Simulation summary

Ti3Ru2Ir (space group I4/mmm), I4/mmm order with 56% unlike pairs by PET-MAD-S 1.6 (machine-learned potential) => volume per atom 14.7 Å^3/atom
InKI3 (space group No. 146) by DFT-PBEsol => Debye temperature ΘD from the average sound velocity 103.7 K